Simulation summary

r²SCAN gives Zr2Zn2Al (I4/mmm) a theoretical density of 6.37 g/cm³, a formation energy ΔE_cp relative to the most competing phases of 91 meV atom⁻¹, an E_coh per atom of 3.94 eV/atom and a density of states at the Fermi energy of 0.51 per eV per atom.
r²SCAN predicts that α-quartz GeO2 (P3_121) has a theoretical density of 4.25 g/cm³, a formation energy ΔE_cp relative to the most competing phases of 58 meV atom⁻¹ and an E_coh per atom of 4.95 eV/atom. When it is measured, the density is 4.228 g/cm³ (α-quartz type, 298 K) and the cohesive energy is 4.9094 eV per atom (hexagonal, 0 K).
r²SCAN gives BaNiGe3 (I4mm) a theoretical density of 6.77 g/cm³, a formation energy ΔE_cp relative to the most competing phases of 41 meV atom⁻¹, an E_coh per atom of 4.10 eV/atom and a density of states at the Fermi energy of 0.36 per eV per atom.
rev-vdW-DF2 gives Bi2Ge3Se6 (R3m) a theoretical density of 6.49 g/cm³, a formation energy ΔE_cp relative to the most competing phases of 46 meV atom⁻¹ and a density of states at the Fermi energy of 0.19 per eV per atom.
r2SCAN+rVV10 predicts that α-BeH2 (NSP calculation) has a theoretical density of 0.79 g/cm³ and an E_coh per atom of 2.95 eV/atom. In experiments on BeH2 (amorphous), the density is 0.65 g/cm³ (298 K).
r²SCAN gives LiPr4Sn8 (Pmm2) a theoretical density of 7.05 g/cm³, a formation energy ΔE_cp relative to the most competing phases of 0 meV atom⁻¹ and a density of states at the Fermi energy of 0.37 per eV per atom.
r²SCAN gives SrTa2N4 (Cmcm) a theoretical density of 9.57 g/cm³, a formation energy ΔE_cp relative to the most competing phases of 2 meV atom⁻¹ and an E_coh per atom of 6.55 eV/atom.
r²SCAN predicts that Mn3CoB4 (Pm) has a theoretical density of 6.79 g/cm³, a formation energy ΔE_cp relative to the most competing phases of 38 meV atom⁻¹, an E_coh per atom of 5.28 eV/atom and a density of states at the Fermi energy of 0.32 per eV per atom.